First-principles data

ωB97M-V//PBE0-D3(BJ) run on the gas-phase reaction CF2O → CFO + F finished: ΔH_rxn at 298 K = 511.7 kJ/mol
scalar-relativistic LDA run on an isolated pair of neutral Nb and Cd atoms, lowest electronic state found, relative to the separate atoms (remark: not checked against measurements) finished: interaction energy at a separation of 1.3 Å = 59.90 eV, interaction energy at a separation of 1.4 Å = 39.90 eV, interaction energy at a separation of 1.5 Å = 26.59 eV, interaction energy at a separation of 1.6 Å = 17.67 eV, interaction energy at a separation of 1.8 Å = 7.529 eV, interaction energy at a separation of 2 Å = 2.753 eV
r2SCAN-D4//ωB97X-D3(BJ) run on gas-phase dissociative electron attachment e⁻ + ZrCl4(NHMe2) → ZrCl4⁻ + HNMe2 (remark: not checked against measurements) finished: thermochemical threshold at 0 K = -0.48 eV
harmonic transition-state theory on r2SCAN+rVV10//rev-vdW-DF2 run on reaction Ru(C6H6)(chd)* → Ru(chd)* + C6H6* on Ru(0001) precovered with 3.8 NH per nm², 1.59 nm² cell, chd: 1,3-cyclohexadiene (remark: the same calculation in rev-vdW-DF2 missed its lab check on clean surfaces' barriers; the path may rise further; any barrier to entering the layer is left out; only an estimate, as no saddle converged; may be too fast, as any rise to the separated fragments isn't counted) finished: log10 of the probability of reaction per impinging gas molecule at 300 °C, provided the layer does not block it = -0.5
HSE06 on r2SCAN geometries run on a-InGaZnO (In:Ga:Zn = 3:1:1), O atom (bonded to 3 In and 1 Ga; 3.32 Å from the defect) at an O vacancy (charge +2; the missing O was bonded to 1 In and 2 Ga; nearest metals Ga at 2.0 Å, In at 2.1 Å, Ga at 2.3 Å, Zn at 2.7 Å and In at 3.4 Å) (remark: such values missed their lab check; a learned potential made the glass) finished: C_Q(¹⁷O) = 4.16 MHz
PBEsol ΔSCF on r2SCAN+rVV10 geometries run on am-Al₂O₃ with a surface F concentration of 7.2 at./nm², surface Al atom (bonded to F and 4 O, and to N of the adsorbate; 1.7 Å below the adsorbate-free surface's top heavy atom) beside intact adsorbed N2H4, adsorption density 0.90 nm⁻² (remark: its lab check passed, but had no case like this; one small patch, and a learned potential made the glass; the surface is metastable, as it has a lower form; its calibration, in a metal, may not carry over) finished: BE(Al 2p3/2) relative to E_vac of the surface prior to adsorption (single-line experimental calibration) = 81.38 eV
rev-vdW-DF2 run on NH₂-terminated α-cristobalite SiO₂(101) (4.9 NH₂/nm²), band of the symmetric C-H stretch of CH3 bonded to C (3 modes per cell) at the reacting site after the step N-H* + Hf(NEtMe)4 → N-Hf(NEtMe)3* + HNEtMe, A_cell = 1.6 nm² (remark: such values missed their lab check in r2SCAN+rVV10; one of several forms of this termination; the product may have lower forms) finished: intensity-weighted band center in the harmonic approximation = 2927 cm-1
PBE0-D3(BJ) run on gas-phase reaction BCl2(NEtMe) → BCl2 + NEtMe (remark: not checked against measurements) finished: ΔH_diss(298 K) of the bond = 503.6 kJ/mol, ΔS of reaction at T = 298 K and p = 1 bar = 194 J/(mol K)
DFT-PBEsol run on strontium-doped HfO₂, monoclinic P21/c polymorph, 3.12% cation-site substitution, 1.56% of O sites vacant as compensation, in-plane lattice fixed to the polar phase's (111) plane at +3% biaxial strain, most stable orientation of this phase, one Hf₃₁SrO₆₃ special quasirandom structure (remark: not checked against measurements) finished: shortest lattice parameter of the pseudocubic cell = 4.966 Å, median of the three pseudocubic lattice parameters = 5.142 Å, longest pseudocubic lattice parameter = 5.329 Å
DFT-r2SCAN run on the Σ51 (551)[1-10] symmetric tilt grain boundary in rock-salt HfN (remark: a lower structure may exist) finished: radius of the largest empty sphere, measured to the nearest atom center = 2.25 Å
DFT-r2SCAN run on regular O atom near the a-HfO₂/a-InGaZn₄O₇ interface, 6.6 Å into the amorphous InGaZn4O7 from interface 2, total charge +1, reaction: O-H → H on another O, sought towards the channel's middle (remark: one path at one site in one model; only H's modes are counted; not checked against measurements) finished: vibrational zero-point term in the forward activation barrier for ¹H = -0.138 eV, zero-point energy contribution to the forward reaction barrier for deuterium = -0.097 eV, ΔZPE of the reverse barrier with hydrogen = -0.149 eV, ZPE correction to the reverse activation energy (D) = -0.106 eV, ZPE correction to the reaction energy (H) = 0.012 eV, ZPE(final state) − ZPE(initial state), D isotope = 0.008 eV
HISS + one-dimensional multiphonon theory with HSE06 coupling run on 4H-SiC, Mg–vacancy defect pair (Mg_Si–Vac_C), at the h site of Si and the k site of C, spin moment 1 μB in charge state +1 and 0 μB in charge state 0 (remark: from an extrapolated curve; near or past the s-wave limit, so it only shows fast capture; such values missed their lab check badly, and real capture can be far faster) finished: σ_p (direct multiphonon, 300 K, q = 0) = 2.6e-14 cm²
r2SCAN+rVV10 run on Lu-doped polar orthorhombic HfO₂ (Pca2₁) with Lu on 12.5% of cation sites and charge-compensating vacancies on 3.12% of O sites, 0 GPa, Hf₂₈Lu₄O₆₂ quasirandom supercell, single configuration finished: mean net Bader charge of Lu = 2.22 e, mean net Bader charge of Hf = 2.72 e, mean net Bader charge of O = -1.37 e
rev-vdW-DF2 run on ZrCl in #166 (remark: not checked against measurements) finished: E_form = -1.44 eV per atom [expt.: formation enthalpy = -63 kcal/mol (single crystal, 298.15 K)]
LAK ΔSCF on r2SCAN geometries run on In-Zn-O in the amorphous phase (In:Zn at. ratio 1:5), O atom (neighbours Zn at 2.03 Å (which has 4 O), In at 2.15 Å (5 O), In at 2.21 Å (5 O), In at 2.28 Å (6 O); 2.7 Å from the defect) at an O vacancy (charge 0; the missing O was bonded to 1 In and 3 Zn; nearest metals Zn at 1.7 Å, Zn at 1.8 Å, Zn at 2.1 Å, In at 2.2 Å and Zn at 2.9 Å) (remark: not checked against measurements; a learned potential made the glass; it may ionize in a larger cell) finished: O 1s XPS binding energy shift vs. the mean over O atoms in the defect-free film = 0.13 eV
LAK on r2SCAN geometries run on a-InGaZnO (In:Ga:Zn = 4:2:3), O atom (bonded to 1 Ga and 3 Zn; 2.63 Å from the defect) at an O vacancy (charge 0; the missing O was bonded to 2 In and 2 Zn; nearest metals In at 1.7 Å, In at 2.2 Å, Zn at 2.2 Å, Zn at 2.6 Å and In at 3.4 Å) (remark: such values missed their lab check; a learned potential made the glass) finished: C_Q(¹⁷O) = 1.57 MHz